First-principles data

ordered MnCd0.5Zn0.5 [P4/mmm] | DFT-PBE (remark: doubtful) | mean distance from the Cd site to its 14 nearest neighbours 3.005 Å